DFT results

| formula | system | theory | remark | result |
|---|---|---|---|---|
| initially bare tetragonal SrTiO3(001), TiO2-ended, after replacing 7.4 O per nm² by S | reaction O(surface) + 1/2 S2(g) → S(surface) + 1/2 O2(g), 1.21 nm² surface cell | RPBE//r2SCAN+rVV10 | not checked against measurements; a rebuilt layer, which a real surface needn't reach | average reaction energy from zero to this coverage 1.65 eV |
| germanium (100)-(2×1) with a single hydrogen on each dimer atom, after 6.3 H per nm² are replaced by bromine | reaction H(surface) + 1/2 Br2(g) → Br(surface) + 1/2 H2(g), 1.28 nm² surface cell | HSE06//r2SCAN+rVV10 | r2SCAN+rVV10 missed its lab check on metals | average reaction energy from zero to this coverage -1.12 eV |
| (11$\bar{2}$0) face of 4H-SiC, initially bare, after uptake of 0.9 S per square nanometre | reaction H2S(g) → S(surface) + H2(g), 1.07 nm² surface cell | (RPA+rSE)@PBEsol//r2SCAN+rVV10 | r2SCAN+rVV10 missed its lab check on metals | average reaction energy from zero to this coverage -1.36 eV |
| diamond(111), with one H on each top C atom, after replacing 4.6 H per nm² by F | reaction H(surface) + HF(g) → F(surface) + H2(g), 0.88 nm² surface cell | r2SCAN+rVV10 | this method missed its lab check on metals | average reaction energy from zero to this coverage 0.64 eV; mean differential reaction energy over the coverage step from 1.1 per nm² to this coverage 0.65 eV |
| initially bare α-Al2O3(0001), after replacing 5.1 O per nm² by S | reaction O(surface) + H2S(g) → S(surface) + H2O(g), 1.37 nm² surface cell | HSE06//r2SCAN+rVV10 | not checked against measurements; a rebuilt layer, which a real surface needn't reach | average reaction energy from zero to this coverage 0.54 eV; mean differential reaction energy over the coverage step from 2.9 per nm² to this coverage 0.57 eV |
| previously adsorbate-free (110) face of rutile-structure TiO$_2$ in which 2 bromine atoms take the place of each of 5.2 oxygen atoms per nm² | reaction O(surface) + Br2(g) → 2 Br(surface) + 1/2 O2(g), 1.15 nm² surface cell | rev-vdW-DF2//r2SCAN+rVV10 | not checked against measurements; a rebuilt layer, which a real surface needn't reach; sensitive to the slab's thickness | average reaction energy from zero to this coverage 1.08 eV |
| reconstruction of the clean β-phase Si$_3$N$_4$ (0001) face, after HF adsorption (9.3 molecules nm⁻²) | reaction HF(g) → HF(surface, split or whole), 1.50 nm² surface cell | RPA@PBEsol//r2SCAN+rVV10 | not checked against measurements; a rebuilt layer, which a real surface needn't reach; its edge-sharing tetrahedra may be unusually reactive | average reaction energy from zero to this coverage -2.90 eV |
| Cl-covered ZrN(100) at a coverage of 1.2 Cl atoms/nm², starting from the clean surface | reaction HCl(g) → Cl(surface) + 1/2 H2(g), 0.84 nm² surface cell | r2SCAN+rVV10 | not checked against measurements | average reaction energy from zero to this coverage -2.58 eV |
| F-covered GaAs(110) at a coverage of 8.9 F atoms/nm², starting from the clean surface | reaction F(g) → F(surface), 1.35 nm² surface cell | HSE06//r2SCAN+rVV10 | r2SCAN+rVV10 missed its lab check on metals; a rebuilt layer, which a real surface needn't reach | average reaction energy from zero to this coverage -4.14 eV |
| initially clean Si(100)-p(2×2) with buckled dimers after adsorption of 13.5 F atoms per nm² | reaction 1/2 F2(g) → F(surface), 1.18 nm² surface cell | RPBE//r2SCAN+rVV10 | r2SCAN+rVV10 missed its lab check on metals; a rebuilt layer, which a real surface needn't reach | average reaction energy from zero to this coverage -4.05 eV; mean differential reaction energy over the coverage step from 10.2 per nm² to this coverage -3.80 eV |
| initially bare Ag(100), after adsorbing 3.0 F per nm² | reaction HF(g) → F(surface) + 1/2 H2(g), 1.33 nm² cell | RPBE//r2SCAN+rVV10 | r2SCAN+rVV10 missed its lab check | average reaction energy from zero to this coverage 0.36 eV |
| rearranged configuration of clean monoclinic ZrO$_2$(001) after HF adsorption at 11.2 molecules/nm² | reaction HF(g) → HF(surface, split or whole), 1.07 nm² surface cell | HSE06//r2SCAN+rVV10 | not checked against measurements; a rebuilt layer, which a real surface needn't reach | average reaction energy from zero to this coverage -1.44 eV; mean differential reaction energy over the coverage step from 8.4 per nm² to this coverage -0.99 eV |
| (010) surface of NiSi (indexed in Pnma with b as the shortest axis), initially clean, following adsorption of 3.5 sulfur atoms per nm² | reaction 1/2 S2(g) → S(surface), 1.13 nm² surface cell | rev-vdW-DF2//r2SCAN+rVV10 | not checked against measurements; a rebuilt layer, which a real surface needn't reach; the starting surface has a lower form | average reaction energy from zero to this coverage -2.64 eV; mean differential reaction energy over the coverage step from 0.9 per nm² to this coverage -2.63 eV |
| siloxane-bridged α-quartz SiO$_2$(0001) with 2.8 HBr/nm² adsorbed on the bare surface | reaction HBr(g) → HBr(surface, split or whole), 1.44 nm² surface cell | r2SCAN+rVV10 | not checked against measurements; a rebuilt layer, which a real surface needn't reach | average reaction energy from zero to this coverage -0.69 eV; mean differential reaction energy over the coverage step from 1.4 per nm² to this coverage -0.62 eV |
| F/Pd(111) with 22.9 F atoms nm⁻² adsorbed on the originally clean surface | reaction F(g) → F(surface), 0.79 nm² surface cell | rev-vdW-DF2//r2SCAN+rVV10 | r2SCAN+rVV10 missed its lab check; a rebuilt layer, which a real surface needn't reach; r2SCAN+rVV10's magnetism here may be an artefact | average reaction energy from zero to this coverage -3.04 eV |
| GaN(0001), with NH2 on three in four of the top Ga atoms and NH3 on the rest, after replacing 8.6 NH2 per nm² by Br | reaction NH2(surface) + HBr(g) → Br(surface) + NH3(g), 1.05 nm² cell | rev-vdW-DF2//r2SCAN+rVV10 | not checked against measurements; a rebuilt layer, which a real surface needn't reach; the polar slab has an unscreened field | average reaction energy from zero to this coverage -0.61 eV |
| Cl/Ru(10$\bar{1}$0) with 6.5 Cl atoms nm⁻² adsorbed on the originally clean surface | reaction 1/2 Cl2(g) → Cl(surface), 0.92 nm² surface cell | rev-vdW-DF2//r2SCAN+rVV10 | r2SCAN+rVV10 missed its lab check; r2SCAN+rVV10's magnetism here may be an artefact | average reaction energy from zero to this coverage -2.46 eV; mean differential reaction energy over the coverage step from 4.4 per nm² to this coverage -2.09 eV |
| initially bare Ir(111), after adsorbing 23.6 O per nm² | reaction 1/2 O2(g) → O(surface), 0.76 nm² cell | r2SCAN+rVV10 | this method missed its lab check; a rebuilt layer, which a real surface needn't reach; r2SCAN+rVV10's magnetism here may be an artefact | average reaction energy from zero to this coverage -1.17 eV; mean differential reaction energy over the coverage step from 15.7 per nm² to this coverage -0.96 eV |
| F/Au(111) with 20.6 F atoms nm⁻² adsorbed on the originally clean surface | reaction HF(g) → F(surface) + 1/2 H2(g), 0.87 nm² surface cell | r2SCAN+rVV10 | this method missed its lab check; a rebuilt layer, which a real surface needn't reach | average reaction energy from zero to this coverage 1.10 eV |
| Br/Rh(111) with 5.4 Br atoms nm⁻² adsorbed on the originally clean surface | reaction 1/2 Br2(g) → Br(surface), 0.75 nm² surface cell | rev-vdW-DF2//r2SCAN+rVV10 | r2SCAN+rVV10 missed its lab check; r2SCAN+rVV10's magnetism here may be an artefact | average reaction energy from zero to this coverage -2.08 eV; mean differential reaction energy over the coverage step from 4.0 per nm² to this coverage -2.00 eV |
| previously adsorbate-free (110) face of rutile-structure GeO$_2$ in which 2 fluorine atoms take the place of each of 0.9 oxygen atoms per nm² | reaction O(surface) + F2(g) → 2 F(surface) + 1/2 O2(g), 1.07 nm² surface cell | r2SCAN+rVV10 | not checked against measurements; sensitive to the slab's thickness | average reaction energy from zero to this coverage -4.82 eV |
| Cl-covered In$_{0.5}$Ga$_{0.5}$As(110) at a coverage of 8.2 Cl atoms/nm², starting from the clean surface | reaction HCl(g) → Cl(surface) + 1/2 H2(g), 1.46 nm² surface cell | RPBE//r2SCAN+rVV10 | r2SCAN+rVV10 missed its lab check on metals; a rebuilt layer, which a real surface needn't reach; the alloy is an ordered stand-in | average reaction energy from zero to this coverage -0.46 eV |
| H/Co(0001) with 4.8 H atoms nm⁻² adsorbed on the originally clean surface | reaction 1/2 H2(g) → H(surface), 0.63 nm² surface cell | r2SCAN+rVV10 | this method missed its lab check | average reaction energy from zero to this coverage -0.63 eV; mean differential reaction energy over the coverage step from 1.6 per nm² to this coverage -0.62 eV |
| (111) surface of CoSi$_2$, terminated by a Si-Co-Si trilayer and initially bare, after adsorbing 12.8 Cl per square nanometre | reaction HCl(g) → Cl(surface) + 1/2 H2(g), 1.10 nm² surface cell | RPBE//r2SCAN+rVV10 | not checked against measurements; a rebuilt layer, which a real surface needn't reach | average reaction energy from zero to this coverage -0.48 eV |
| O-covered InP(110) at a coverage of 16.3 O atoms/nm², starting from the clean surface | reaction O(g) → O(surface), 1.47 nm² surface cell | HSE06//r2SCAN+rVV10 | r2SCAN+rVV10 missed its lab check on metals; a rebuilt layer, which a real surface needn't reach | average reaction energy from zero to this coverage -5.65 eV |
| S-exchanged, initially bare MgO(100) (11.4 O nm⁻² replaced) | reaction O(surface) + 1/2 S2(g) → S(surface) + 1/2 O2(g), 1.41 nm² surface cell | RPBE//r2SCAN+rVV10 | not checked against measurements; a rebuilt layer, which a real surface needn't reach; the slab may be too thin | average reaction energy from zero to this coverage 2.19 eV |
| Cl-passivated Si$_{0.5}$Ge$_{0.5}$(100)-2×1 (1 Cl/dimer atom) at an added O coverage of 6.5 atoms nm⁻² | reaction 1/2 O2(g) → O(surface), 1.23 nm² surface cell | RPBE//r2SCAN+rVV10 | r2SCAN+rVV10 missed its lab check on metals; a rebuilt layer, which a real surface needn't reach; one random arrangement of the alloy | average reaction energy from zero to this coverage -3.57 eV; mean differential reaction energy over the coverage step from 3.3 per nm² to this coverage -4.04 eV |
| rutile SnO$_2$(110) hydroxylated with 4.7 terminal + 4.7 bridging OH nm⁻², with 7.0 OH nm⁻² exchanged for Br | reaction OH(surface) + HBr(g) → Br(surface) + H2O(g), 1.29 nm² surface cell | RPBE//r2SCAN+rVV10 | not checked against measurements; sensitive to the slab's thickness | average reaction energy from zero to this coverage 0.01 eV; mean differential reaction energy over the coverage step from 4.7 per nm² to this coverage 0.32 eV |
| initially bare Nb(110), after adsorbing 3.3 H per nm² | reaction H(g) → H(surface), 0.92 nm² cell | rev-vdW-DF2//r2SCAN+rVV10 | r2SCAN+rVV10 missed its lab check | average reaction energy from zero to this coverage -3.37 eV |
| AlN(10$\bar{1}$0) with one NH$_2$ on each top Al and one H on each top N, after 1.1 NH$_2$ per nm² are replaced by Br | reaction NH2(surface) + 1/2 Br2(g) → Br(surface) + 1/2 N2(g) + H2(g), 0.93 nm² surface cell | RPBE//r2SCAN+rVV10 | not checked against measurements | average reaction energy from zero to this coverage -0.53 eV |
| rearranged form of bare C54-TiSi2(001), after adsorbing 11.5 S per nm² | reaction S(g) → S(surface), 1.57 nm² cell | RPBE//r2SCAN+rVV10 | not checked against measurements; a rebuilt layer, which a real surface needn't reach | average reaction energy from zero to this coverage -4.00 eV |